DFT results

BaScAs (P4/nmm) was studied in optB86b-vdW, where its average DOS within approximately ±0.4 eV of the Fermi level equals 1.077 states/eV per atom.

A neutral V_{N} center in Zr₂GaN (R3m) (periodic cell with 28 atoms) was studied in HSE06, where its average DOS within approximately ±0.4 eV of the Fermi level equals 0.420 states/eV per atom.

cubic strontium ferrate(IV) was studied in PBEsol, where its average DOS within approximately ±0.4 eV of the Fermi level equals 0.240 states/eV per atom, its electron spin polarization in an energy window around EF equals -33.45 %, its Hill shear modulus equals 103.5 GPa, its Hill Young's modulus EH equals 257.7 GPa, its elastic tensor component C11 equals 288.7 GPa and its elastic tensor component C12 equals 107.5 GPa.

Within BEEF-vdW, Pt₆Pd₄Si₅ (C2) is found to have an average DOS within approximately ±0.4 eV of the Fermi level of 0.346 states/eV per atom.

Nb substituting for Ta (10-fold site) in Ta2Ni3 (P4/nmm) (1 in 16) was studied in r2SCAN, where its average DOS within approximately ±0.4 eV of the Fermi level equals 0.471 states/eV per atom.

Within AM05, a neutral Nᵢ center in Au₆Si (P4/mmm) (periodic cell with 28 atoms) is found to have an average DOS within approximately ±0.4 eV of the Fermi level of 0.302 states/eV per atom.

Within PBEsol, a Co_{Ti} center (15-fold site) in hexagonal pentatitanium trisilicide (1/20 substitution) is found to have an average DOS within approximately ±0.4 eV of the Fermi level of 0.761 states/eV per atom.

A neutral V_{Al} center (next to 9 Al, 1 Rh and 1 Ru) in RuRhAl₁₂ (Amm2) (periodic cell with 28 atoms) was studied in HSE03, where its average DOS within approximately ±0.4 eV of the Fermi level equals 0.248 states/eV per atom.

A neutral La vacancy in La2Pd4InSi3 (P-4m2) (30-atom cell) was studied in r2SCAN+SOC, where its average DOS within approximately ±0.4 eV of the Fermi level equals 0.517 states/eV per atom.

A neutral Co_{Sn} center in Zr₃CoAl₃Sn₂ (P31m) (periodic cell with 27 atoms) was studied in HSE06, where its average DOS within approximately ±0.4 eV of the Fermi level equals 0.320 states/eV per atom, its electron spin polarization in an energy window around EF equals 21.41 %, its total spin magnetic moment of the cell equals 5.796 Bohr magnetons and its maximum site-projected spin moment equals 1.750 Bohr magnetons.

A Cu_{Au} center in Mg₂RhAu (P4/mmm) (1/8 substitution) was studied in HSE12s, where its average DOS within approximately ±0.4 eV of the Fermi level equals 0.239 states/eV per atom.

A Cl_{P} center in SrScP (P4/nmm) (1/8 substitution) was studied in PBEsol, where its average DOS within approximately ±0.4 eV of the Fermi level equals 0.895 states/eV per atom.

A Hg_{Al} center in WAl₁₂ (Im3̄) (1/24 substitution) was studied in r2SCAN+SOC, where its average DOS within approximately ±0.4 eV of the Fermi level equals 0.355 states/eV per atom.

Within HSE06, a neutral Mg_{Ba} center in BaMgAu (P31m) (periodic cell with 27 atoms) is found to have an average DOS within approximately ±0.4 eV of the Fermi level of 0.548 states/eV per atom.

Within PBEsol, Ba2MgAu6Al (R-3m) is found to have an average DOS within approximately ±0.4 eV of the Fermi level of 0.409 states/eV per atom.

Within r2SCAN, Cl substituting for O (next to 4 La) in La2Ir2O7 (Fd-3m) (1 in 28) is found to have an average DOS within approximately ±0.4 eV of the Fermi level of 0.401 states/eV per atom.